Computed values

rev-vdW-DF2 gives CHC(ads) on Al3Ta(110) with Al termination a shortest C–Ta bond length between adsorbate and surface of 2.02 Å, a shortest C–Al bond length between adsorbate and surface of 2.09 Å, a carbon–carbon bond length in the adsorbate of 1.36 Å and a C-H bond length of the adsorbed species of 1.09 Å.
rev-vdW-DF2 gives CH2NH2 adsorbed on N-terminated ε-TaN(10-11) a shortest C–Ta bond length between adsorbate and surface of 2.36 Å, a shortest N–Ta bond length between adsorbate and surface of 2.18 Å, a C-H bond length of the adsorbed species of 1.09 Å, a C-N bond length of the adsorbed species of 1.49 Å and a N-H bond length of the adsorbed species of 1.02 Å.
rev-vdW-DF2 predicts that CN(ads) on TaSi2(10-12) with Si termination (remark: the surface itself rearranges) has a shortest C–Ta bond length between adsorbate and surface of 2.05 Å, a shortest N–Si bond length between adsorbate and surface of 1.86 Å, a shortest N–Ta bond length between adsorbate and surface of 2.43 Å and a C-N bond length of the adsorbed species of 1.24 Å.
RPBE predicts that CO adsorbate on the clean (110) surface of tantalum (adsorbed without dissociation, 0.81/nm²) has a shortest bond from adsorbate C to surface Ta of 2.03 Å.